| crystal | system | functional | remark | result |
|---|---|---|---|---|
| reaction Ni(tmeda)Cl2* → Ni(CH3N(CH2)CH2CH2N(CH3)CH3)Cl2* + H* on Al-terminated NiAl(100) | tmeda: tetramethylethylenediamine | RPBE//rev-vdW-DF2 | this method puts whole depositions too far uphill; may be bound too weakly, as this method favours another spin | reaction energy (each species adsorbed separately) -0.69 eV |
| the reaction Al(C2H5)2I* → Al(C2H5)2* + I* on Al/Cu-terminated η2-CuAl(001) (axes b < c < a) | - | optB88-vdW//rev-vdW-DF2 | this method puts whole depositions too far uphill | reaction energy (each species adsorbed separately) 0.05 eV |
| surface reaction HCOOH* → HCO* + OH* on Ru(10-15) precovered with 1.8 (Cp)/nm² | 1.69 nm² surface supercell | r2SCAN+rVV10//rev-vdW-DF2 | not checked against measurements | reaction energy (each species adsorbed separately) -1.32 eV |
| reaction Si2H6* → 2 SiH3* on Si-terminated tetragonal MoSi2(112) precovered with 2.4 (CH3)3CN per nm² | 1.65 nm² surface supercell | rev-vdW-DF2 | not checked against measurements | reaction energy (each species adsorbed separately) -0.68 eV |
| elementary step CHCHCCHCHCHCC* + * → CHCCHCHCHCC* + CH* on Rh(100) | - | optB88-vdW//rev-vdW-DF2 | not checked against measurements | reaction energy (each species adsorbed separately) -0.42 eV |
| a-GeSe2 | reaction Ge-Se + H2S → Ge-SH + H-Se of one molecule with one Ge-Se bond, lowest located in a site search for this bond type | r2SCAN+rVV10 | this method missed its lab check on reaction energies; a learned potential made the glass | reaction energy (from the free gas and the empty glass, negative if favourable) -0.19 eV |
| Hf(NH3)Br* → HfBr* + NH3* on Hf/N-terminated HfN(100) | - | rev-vdW-DF2 | this method puts whole depositions too far uphill | reaction energy (each species adsorbed separately) 0.08 eV |
| reaction Al(N(CH3)2)(Me-amd)* → Al(N(CH3)2)* + Me-amd* on Al-terminated Ni2Al3(10-11) | Me-amd: N,N'-dimethylacetamidinate | rev-vdW-DF2 | this method puts whole depositions too far uphill | reaction energy (each species adsorbed separately) -0.21 eV |
| a-La2Si2O7 | reaction Si-O + H2 → Si-H + H-O of one molecule with one Si-O bond, single typical site, bond length 1.63 Å, target Si coordination: 4 O, leaving O coordination: 1 Si and 2 La, angles to the bond at O: 103°, 134° | r2SCAN on r2SCAN+rVV10 geometries | the same calculation in r2SCAN+rVV10 missed its lab check on reaction energies; a learned potential made the glass; other bonds change too; the search is unsure in glasses with a metal | reaction energy (from the free gas and the empty glass, negative if favourable) 2.24 eV |
| amorphous Si2N2O with NH2, OH and NH surface densities of 1.7, 3.4 and 3.4 nm⁻², respectively | etch step (*N)(*O)2Si(NH2) + H2O(g) → (*N)(*O)2Si(OH) + NH3(g) (H2O replacing NH2), Si center, neighbors before reaction O (1.63 Å), O (1.64 Å), N (1.71 Å) and N (1.72 Å), scission of the 1.71 Å bond, 1.18 nm² cell | rev-vdW-DF2//r2SCAN+rVV10 | not checked against measurements; its edge-sharing tetrahedra may be unusually reactive; one patch of a glass that a learned potential made; one site of one small amorphous model; the surface is metastable, as it has a lower form | reaction energy (from the separated reactants to the separated products) -0.34 eV; reaction energy (from the separated reactants to the adsorbed products, before desorption) -0.87 eV; desorption energy of the gaseous product 0.54 eV |
| (100)-oriented Si0.5Ge0.5 with a 2×1 surface whose dimer atoms each carry one F | etch step (*Ge)(*Si)GeF2 + F2(g) → (*Ge)GeF3 + *SiF (F2 breaking the Ge-Si back bond; once the site has reacted with 1 F2), the Ge whose 2.40 Å bond is severed, initially bonded to F (1.72, 1.78 Å), Si (2.40 Å) and Ge (2.43 Å), simulation cell of 1.22 nm² | HSE06-D3(BJ)//r2SCAN+rVV10 | not checked against measurements; a ligand bridges two atoms, which the equation doesn't show; one random arrangement of the alloy; other bonds change too | reaction energy (from the separated reactants to the product) -5.55 eV |
| reaction Si2H6* → 2 SiH3* on Co/Si-terminated CoSi(100) precovered with 13.7 Si per nm² | 1.17 nm² surface supercell | rev-vdW-DF2 | not checked against measurements | reaction energy (each species adsorbed separately) -1.26 eV |
| otherwise H-covered Ge(001)-2×1 | reaction CH3* + H* → CH4(g) (recombinative desorption) at neighbouring atoms of two dimers in one row (Ge-CH3 and Ge-H), 2.56 nm² cell | RPBE//r2SCAN+rVV10 | not checked against measurements | reaction energy (to the separated products) 0.60 eV; reaction energy (to the adsorbed products, before desorption) 0.65 eV; desorption energy of the gaseous product -0.05 eV |
| the reaction SiH3Cl* → SiH3* + Cl* on Si-terminated CoSi2(111) precovered with 1.8 PF3 per nm² | 1.12 nm² cell | RPBE//rev-vdW-DF2 | not checked against measurements | reaction energy (each species adsorbed separately) -0.38 eV |
| α-AlF3(01-12), 5c site | ligand transfer F* + SiHCl(CH3)2 → Cl* + SiHF(CH3)2, which hands Cl to a top Al atom (originally bonded to 5 F), surface unit cell of 1.92 nm² | r2SCAN+rVV10 | not checked against measurements; the ligand ends on another atom | reaction energy (from the most strongly bound state found to the separated products) 1.69 eV |
| reaction [CH3][N]1[SiH]2[N]([CH3])[C]12[CH3]* → [CH3][N]1[Si]2[N]([CH3])[C]12[CH3]* + H* on Ni(111) | - | r2SCAN+rVV10//rev-vdW-DF2 | not checked against measurements | reaction energy (each species adsorbed separately) -0.25 eV |
| dissociation of adsorbed CHCCHCC into adsorbed CCCHCC and H on AlCl-precovered Al/Co-terminated CoAl(110) (5.5 AlCl/nm²) | 0.91 nm² surface supercell | r2SCAN+rVV10//rev-vdW-DF2 | not checked against measurements; the energy of spin polarization is rev-vdW-DF2's; an adsorbed state may be short-lived; the slab's lower magnetic state isn't used | reaction energy (each species adsorbed separately) -0.47 eV |
| HCOOH(ads) → HCO(ads) + OH(ads) on EtCp-precovered Ir(211) (1.6 (EtCp) per nm²) | 1.82 nm² surface supercell | RPBE//rev-vdW-DF2 | not checked against measurements | reaction energy (each species adsorbed separately) -0.77 eV |
| Si(100)-(2×1) passivated with one F per dimer atom (two per dimer) | etch step (*Si)2(*SiF)SiF + Cl(g) → (*Si)2SiClF + *SiF• (Cl• breaking the Si-Si dimer bond), surface unit cell of 1.18 nm² | rev-vdW-DF2//r2SCAN+rVV10 | not checked against measurements; without the halogen atom's spin-orbit coupling | reaction energy (from the separated reactants to the product) -2.22 eV |
| splitting of CH3CNCH2* into CH3CN* and CH2* on the (010) face of NiSi terminated by nickel and silicon (b the shortest axis, c the longest) | - | optB88-vdW//rev-vdW-DF2 | not checked against measurements | reaction energy (each species adsorbed separately) -0.52 eV |
| bare a-InGaZnO4 | etch step (*Br)(*O)2ZnBr → the surface without it + ZnBr2(g) (ZnBr2 leaving; once the site has reacted with 2 HBr), at the Zn that starts bonded to O at 1.92, O at 2.03, Br at 2.33 and Br at 2.63 Å, whose 1.92 Å bond breaks, whose 2.03 Å bond breaks, 1.16 nm² cell | r2SCAN+rVV10 | not checked against measurements; it's only for a move to another site; one patch of a glass that a learned potential made; other bonds change too | reaction energy (to the adsorbed products, before desorption) 0.61 eV |
| elementary step SiH4(ads) + Br(ads) → SiH3(ads) + HBr(ads) on C54-TiSi2(131) (Si/Ti termination, axes a < b < c) | - | r2SCAN+rVV10//rev-vdW-DF2 | not checked against measurements | reaction energy (each species adsorbed separately) 1.04 eV |
| surface reaction AlH3* → AlH2* + H* on aluminum-terminated D023-ZrAl3(110) | - | rev-vdW-DF2 | this method puts whole depositions too far uphill | reaction energy (each species adsorbed separately) 0.17 eV |
| reaction cyclo[CH(SiI2)CHCHCHCH]* → (Cp)* + SiI2* on Si-terminated Mo5Si3(110) | - | r2SCAN+rVV10//rev-vdW-DF2 | not checked against measurements | reaction energy (each species adsorbed separately) 0.25 eV |